According to PBEsol on HSE06 geometries, Pt on Si's site next to interstitial Na in diamond cubic Si (Fd-3m) (charge 0, spin 1/2, about C1 symmetry) (remark: the ground state is unsure) has a sum of Na atomic spin populations of 0.01 electrons, a sum of Pt atomic spin populations of 0.15 electrons and a sum of Si atomic spin populations of 0.84 electrons.
At the DD-PBE0 on HSE06 geometries level, the sodium–vacancy complex (Na(Zn)–Va(O)) in zinc monoxide (0 charge state, S = 1/2, symmetry close to Cs) (remark: this charge is never the stable one) shows a sum of Na atomic spin populations of 0.09 electrons, a sum of O atomic spin populations of 0.33 electrons and a sum of Zn atomic spin populations of 0.58 electrons.